Calculated properties

Crystal	Symmetry	Case	Functional	Remark	Result
2H-NbS₂	P6₃/mmc	uniaxial strain ε = +3% along [112̄0]	LDA	-	mean density of states in a window of roughly ±0.2 eV centred on E_F 0.936 states/eV per atom; strain energy E_s 8.341 meV/atom; uniaxial stress σ (positive in tension) 4.868 GPa
TaNb₃TiN₅	P3m1	-	r2SCAN	-	mean density of states in a window of roughly ±0.2 eV centred on E_F 0.281 states/eV per atom
LiAgPtSn	F4̄3m	-	LDA	-	mean density of states in a window of roughly ±0.2 eV centred on E_F 0.304 states/eV per atom; Fermi-surface average of v_F 10.60 10⁵ m/s; G_H 18.76 GPa; Hill Young's modulus E_H 53.62 GPa; C11 126.3 GPa; C12 125.8 GPa
BaMg₆Al₂	P4/mmm	-	AM05	-	mean density of states in a window of roughly ±0.2 eV centred on E_F 0.415 states/eV per atom
ZrAgIn₂	P4/mmm	-	PBEsol	-	mean density of states in a window of roughly ±0.2 eV centred on E_F 0.384 states/eV per atom; Fermi-surface average of v_F 5.763 10⁵ m/s; G_H 50.69 GPa; Hill Young's modulus E_H 130.3 GPa; C11 152.3 GPa; C12 72.45 GPa
ZrTiPbN₂	Cmcm	-	LDA	-	mean density of states in a window of roughly ±0.2 eV centred on E_F 0.335 states/eV per atom
MgHfPdIn	F4̄3m	-	OFR2	-	mean density of states in a window of roughly ±0.2 eV centred on E_F 0.406 states/eV per atom
Au₂SbSn	Pm	-	HSE06	-	mean density of states in a window of roughly ±0.2 eV centred on E_F 0.368 states/eV per atom; Fermi-surface average of v_F 11.25 10⁵ m/s
Ga₄BSb₅	R3m	-	WC	-	mean density of states in a window of roughly ±0.2 eV centred on E_F 0.037 states/eV per atom
V₂C	R3̄m	-	r2SCAN	-	mean density of states in a window of roughly ±0.2 eV centred on E_F 0.859 states/eV per atom; Fermi-surface average of v_F 2.389 10⁵ m/s; direction-averaged Drude plasma frequency 3.535 eV; in-plane Drude plasma frequency 3.337 eV; Drude plasma frequency for light polarized along c 3.902 eV; ⟨ρλ⟩ (orientational average) 9.999 10⁻¹⁶ Ω m²
Nb₂W₃C₂N₃	P6̄m2	-	WC	-	mean density of states in a window of roughly ±0.2 eV centred on E_F 0.260 states/eV per atom
vulcanite CuTe	-	-	optPBE-vdW	doubtful	mean density of states in a window of roughly ±0.2 eV centred on E_F 0.380 states/eV per atom
Au₂In₃Ag	P4̄m2	-	HSE06	-	mean density of states in a window of roughly ±0.2 eV centred on E_F 0.319 states/eV per atom
Cu₇Ge	Fm3̄m	+0.75% shear, axes [110] and [001]	optB88-vdW	-	mean density of states in a window of roughly ±0.2 eV centred on E_F 0.266 states/eV per atom; strain energy E_s 0.154 meV/atom; shearing stress 0.536 GPa
CoPtSi₂	Pmn2₁	-	LAK	-	mean density of states in a window of roughly ±0.2 eV centred on E_F 0.151 states/eV per atom
Sr₂PtRh₃	R3̄m	-	rev-vdW-DF2	-	mean density of states in a window of roughly ±0.2 eV centred on E_F 0.913 states/eV per atom